{"compound": "NbW4CrN6", "space_group": "P-6m2", "system": "neutral W vacancy (site 2 of 2), 48-atom cell", "method": "PBEsol+DMFT", "remark": "not the ground state", "largest lasting moment of a d shell in the paramagnet [μB]": 2.663, "largest instantaneous moment of a d shell [μB]": 3.083}
{"compound": "Ti3SnH (titanium tin hydride)", "space_group": "Pm-3m", "system": "neutral v_H, simulation box of 35 atoms", "method": "PBEsol+DMFT", "largest lasting moment of a d shell in the paramagnet [μB]": 0.368, "largest instantaneous moment of a d shell [μB]": 1.683}
{"compound": "MnRhSi", "space_group": "Pnma", "method": "PBEsol+DMFT", "largest lasting moment of a d shell in the paramagnet [μB]": 3.225, "largest instantaneous moment of a d shell [μB]": 3.443}
{"compound": "LaScNiS3", "space_group": "P21/m", "system": "P substituting for S (4-fold site), 1 in 12", "method": "PBEsol+DMFT", "largest lasting moment of a d shell in the paramagnet [μB]": 0.149, "largest instantaneous moment of a d shell [μB]": 0.996}
{"compound": "Y3Mn4Sn4 intermetallic", "space_group": "Immm", "method": "PBEsol+DMFT", "largest lasting moment of a d shell in the paramagnet [μB]": 3.581, "largest instantaneous moment of a d shell [μB]": 3.708}
{"compound": "Pt2Ni intermetallic", "space_group": "I4/mmm", "method": "PBEsol+DMFT", "largest lasting moment of a d shell in the paramagnet [μB]": 0.349, "largest instantaneous moment of a d shell [μB]": 1.063, "mass enhancement of the quasiparticles": 1.441}
{"compound": "Hf4Nb2Al3C3 (hafnium niobium aluminum carbide)", "space_group": "C2/c", "system": "Zn_Al (site 2 of 2), 1/6 substitution", "method": "PBEsol+DMFT", "largest lasting moment of a d shell in the paramagnet [μB]": 0.091, "largest instantaneous moment of a d shell [μB]": 1.692}
{"compound": "ordered Ta7W0.5Mo0.5", "space_group": "P4/mmm", "system": "neutral W_Ta (site 4 of 5), simulation box of 32 atoms", "method": "PBEsol+DMFT", "largest lasting moment of a d shell in the paramagnet [μB]": 0.113, "largest instantaneous moment of a d shell [μB]": 1.743}
{"compound": "Cu2ZnSnS4", "space_group": "I-4", "system": "Ti substituting for Zn, 1 in 5", "method": "PBEsol+DMFT", "largest lasting moment of a d shell in the paramagnet [μB]": 1.596, "largest instantaneous moment of a d shell [μB]": 2.026}
{"compound": "Ni", "space_group": "Fm-3m", "system": "V substituting for Ni, 1 in 27", "method": "PBEsol+DMFT", "largest lasting moment of a d shell in the paramagnet [μB]": 0.295, "largest instantaneous moment of a d shell [μB]": 1.887}
{"compound": "VSi2O6(001) surface", "space_group": "C2/c", "system": "5.0 Å thin film", "method": "PBEsol+DMFT", "largest lasting moment of a d shell in the paramagnet [μB]": 0.998, "largest instantaneous moment of a d shell [μB]": 1.548}
{"compound": "Nb3SiN", "space_group": "Cmcm", "system": "(110) surface, 9.4 Å film", "method": "PBEsol+DMFT", "largest lasting moment of a d shell in the paramagnet [μB]": 0.164, "largest instantaneous moment of a d shell [μB]": 1.725, "mass enhancement of the quasiparticles": 1.107}
{"compound": "Fe4PtPd", "space_group": "F-43m", "system": "Cr substituting for Fe, 1 in 16", "method": "PBEsol+DMFT", "largest lasting moment of a d shell in the paramagnet [μB]": 2.088, "largest instantaneous moment of a d shell [μB]": 2.501}
{"compound": "CrAl2 intermetallic", "system": "(001)-oriented slab, ~12 Å thick, outermost Al replaced by Ga", "method": "PBEsol+DMFT", "largest lasting moment of a d shell in the paramagnet [μB]": 3.575, "largest instantaneous moment of a d shell [μB]": 3.787}
{"compound": "YFe4Sn6 intermetallic", "space_group": "I-42m", "method": "PBEsol+DMFT", "largest lasting moment of a d shell in the paramagnet [μB]": 1.046, "largest instantaneous moment of a d shell [μB]": 2.013, "mass enhancement of the quasiparticles": 2.460}
{"compound": "Co3AgCu3", "space_group": "Cm", "method": "PBEsol+DMFT", "largest lasting moment of a d shell in the paramagnet [μB]": 0.960, "largest instantaneous moment of a d shell [μB]": 1.663, "mass enhancement of the quasiparticles": 2.517}
{"compound": "CrRu2Be intermetallic", "space_group": "Fm-3m", "method": "PBEsol+DMFT", "largest lasting moment of a d shell in the paramagnet [μB]": 0.234, "largest instantaneous moment of a d shell [μB]": 1.911, "mass enhancement of the quasiparticles": 1.234}
{"compound": "Rh4Co intermetallic", "space_group": "C2/m", "method": "PBEsol+DMFT", "largest lasting moment of a d shell in the paramagnet [μB]": 1.044, "largest instantaneous moment of a d shell [μB]": 1.769, "mass enhancement of the quasiparticles": 1.770}
{"compound": "WTiSiGe3(100) surface", "space_group": "C2", "system": "6.3 Å thin film", "method": "PBEsol+DMFT", "largest lasting moment of a d shell in the paramagnet [μB]": 0.146, "largest instantaneous moment of a d shell [μB]": 1.640, "mass enhancement of the quasiparticles": 1.058}
{"compound": "ScZrRuFe intermetallic", "space_group": "F-43m", "method": "PBEsol+DMFT", "largest lasting moment of a d shell in the paramagnet [μB]": 0.371, "largest instantaneous moment of a d shell [μB]": 1.718, "mass enhancement of the quasiparticles": 1.327}
{"compound": "CdP2 (cadmium phosphide)", "space_group": "Pna21", "system": "Fe_Cd, with 12.5% iron", "method": "PBEsol+DMFT", "largest lasting moment of a d shell in the paramagnet [μB]": 3.802, "largest instantaneous moment of a d shell [μB]": 3.846}
{"compound": "Mn2IrCo2PtAl2", "space_group": "P-4m2", "system": "Zn_Ir, 1/4 substitution", "method": "PBEsol+DMFT", "largest lasting moment of a d shell in the paramagnet [μB]": 3.546, "largest instantaneous moment of a d shell [μB]": 3.707}
{"compound": "Ta4Co5IrAl6 intermetallic", "space_group": "Fmm2", "method": "PBEsol+DMFT", "largest lasting moment of a d shell in the paramagnet [μB]": 0.504, "largest instantaneous moment of a d shell [μB]": 1.517, "mass enhancement of the quasiparticles": 1.425}
{"compound": "RbNiInCl6 (rubidium nickel indium chloride)", "space_group": "P312", "system": "neutral In_i, simulation box of 27 atoms", "method": "PBEsol+DMFT", "largest lasting moment of a d shell in the paramagnet [μB]": 1.906, "largest instantaneous moment of a d shell [μB]": 1.934}
{"compound": "MnSnIn4S8 (manganese tin indium sulfide)", "space_group": "R3m", "system": "neutral Sn_S (next to 3 In and 1 Sn), simulation box of 28 atoms", "method": "PBEsol+DMFT", "remark": "not the ground state", "largest lasting moment of a d shell in the paramagnet [μB]": 4.184, "largest instantaneous moment of a d shell [μB]": 4.260}
{"compound": "W3VS7Te", "space_group": "P3m1", "method": "PBEsol+DMFT", "largest lasting moment of a d shell in the paramagnet [μB]": 0.751, "largest instantaneous moment of a d shell [μB]": 1.956}
{"compound": "RuRh2Co2 intermetallic", "space_group": "P3m1", "method": "PBEsol+DMFT", "largest lasting moment of a d shell in the paramagnet [μB]": 0.944, "largest instantaneous moment of a d shell [μB]": 1.708}
{"compound": "VWTaC3 (vanadium tungsten tantalum carbide)", "space_group": "P3m1", "method": "PBEsol+DMFT", "largest lasting moment of a d shell in the paramagnet [μB]": 0.204, "largest instantaneous moment of a d shell [μB]": 1.773}
{"compound": "Ca2MnPd7P3 (calcium manganese palladium phosphide)", "space_group": "I-4m2", "method": "PBEsol+DMFT", "largest lasting moment of a d shell in the paramagnet [μB]": 4.123, "largest instantaneous moment of a d shell [μB]": 4.188}
{"compound": "MoVTe4 (molybdenum vanadium telluride)", "space_group": "P-3m1", "system": "Al_V, 1/6 substitution", "method": "PBEsol+DMFT", "largest lasting moment of a d shell in the paramagnet [μB]": 1.751, "largest instantaneous moment of a d shell [μB]": 2.501}
{"compound": "Ir2Co intermetallic", "space_group": "C2/m", "method": "PBEsol+DMFT", "largest lasting moment of a d shell in the paramagnet [μB]": 0.678, "largest instantaneous moment of a d shell [μB]": 1.623, "mass enhancement of the quasiparticles": 1.623}
{"compound": "SrNiO3 (strontium nickel oxide)", "space_group": "P63mc", "method": "PBEsol+DMFT", "largest lasting moment of a d shell in the paramagnet [μB]": 0.004, "largest instantaneous moment of a d shell [μB]": 1.175}